DFT results

Task: estimate the r²SCAN result for orthorhombic Rh₂Be₇ (Cmcm).
Answer: resistivity–mean free path product along the worst axis 19.0 ×10⁻¹⁶ Ω m²

Task: estimate the r²SCAN result for orthorhombic Ca₃Ni₃Ge (Cmcm).
Answer: resistivity–mean free path product along the worst axis 35.1 ×10⁻¹⁶ Ω m²

Task: estimate the r²SCAN result for orthorhombic NbSi (P2₁2₁2₁).
Answer: resistivity–mean free path product along the worst axis 46.7 ×10⁻¹⁶ Ω m²

Task: estimate the r²SCAN result for monoclinic ScMn₂Pd₈ (C2/m).
Answer: resistivity–mean free path product along the worst axis 28.4 ×10⁻¹⁶ Ω m²